When discandium carbide (space group P-3m1) (under biaxial strain of -2.25% in the (0001) plane) is calculated with OFR2, the near-Fermi-level density of states (DOS, window half-width ≈ 0.2 eV) is 0.739 states/eV per atom, the mean magnitude of the group velocity on the Fermi surface is 2.192 10⁵ m/s, the strain-induced change in total energy is 16.08 meV per atom and the mean in-plane stress σ_∥ (positive = tensile) is -6.263 GPa. When ScInGaNiO6 (space group R3) is calculated with LDA, the near-Fermi-level density of states (DOS, window half-width ≈ 0.2 eV) is 0.454 states/eV per atom, the spin polarization ratio near the Fermi energy is 99.95 % and the maximum atom-resolved spin moment is 0.695 Bohr magnetons.